Q: What does r2SCAN ΔSCF on r2SCAN+rVV10 geometries give for a surface O atom (bonded to Si, and to V of the adsorbate; 0.3 Å below the adsorbate-free surface's top heavy atom) beside the adsorbed product of the step O-H* + V(NMe2)4 → O-V(NMe2)3* + HNMe2 on SiO2(101) (α-cristobalite, single SiOH: 4.9 nm⁻²) (adsorbed at an areal density of 0.61/nm²) (remark: its lab check passed, but had no case like this; the product may have lower forms)?
A: The E_B(O 1s) (adsorbate-free surface E_vac = 0, calibrated to one experimental line) is 536.38 eV, the ΔE_B(O 1s) relative to the substrate line is -1.59 eV, the ΔBE_initial(O 1s) vs. substrate peak is -0.70 eV and the final-state contribution to the O 1s core-level shift relative to the substrate peak is -0.89 eV.

Task: estimate the HSE06 ΔSCF on r2SCAN+rVV10 geometries result for a surface O atom (bonded to 2 Zn, and to Sn of the adsorbate; 0.2 Å above the adsorbate-free surface's top heavy atom) beside the adsorbed product of the step O-H* + Sn(iPr)(NMe2)3 → O-Sn(iPr)(NMe2)2* + HNMe2 on hydroxylated wurtzite ZnO(0001), with 5.6 bridging OH per nm² (coverage 0.92 per nm²) (remark: its lab check passed, but had no case like this; the slab has an unscreened polarization field; the slab's own field lowers the top's lines by roughly 0.2 eV against the substrate's; the product may have lower forms).
Answer: E_B(O 1s) (adsorbate-free surface E_vac = 0, calibrated to one experimental line) 532.17 eV and ΔE_B(O 1s) relative to the substrate line -0.94 eV

Q: What does r2SCAN ΔSCF on r2SCAN+rVV10 geometries give for a surface O atom (bonded to H and 2 La, and to Zr of the adsorbate; donating an H bond to O; level with the adsorbate-free surface's top heavy atom; one of 2 alike) beside the adsorbed product of the step O-H* + ZrCl4 → O-ZrCl3* + HCl on hydroxylated hexagonal La2O3(0001) (10.0 OH/nm²) (adsorbed at an areal density of 0.83/nm²) (remark: its lab check passed, but had no case like this; one of several forms of this termination; the surface is metastable, as it has a lower form; the product may have lower forms; a little less sure, as it converged slowly)?
A: The E_B(O 1s) (adsorbate-free surface E_vac = 0, calibrated to one experimental line) is 534.65 eV.

Q: What does HSE06 ΔSCF on r2SCAN+rVV10 geometries give for a surface O atom (bonded to 2 Hf, and to Mo of the adsorbate; 0.1 Å above the adsorbate-free surface's top heavy atom) beside reacted MoF6 (split into F5Mo (on Hf and O) and F (on Hf)) on fluorinated monoclinic HfO2(001), with 7.6 bridging F per nm² (coverage 0.95 per nm²) (remark: its lab check passed, but had no case like this; one of several forms of this termination; the surface is metastable, as it has a lower form; other products may be lower)?
A: The E_B(O 1s) (adsorbate-free surface E_vac = 0, calibrated to one experimental line) is 538.06 eV and the ΔE_B(O 1s) relative to the substrate line is 1.58 eV.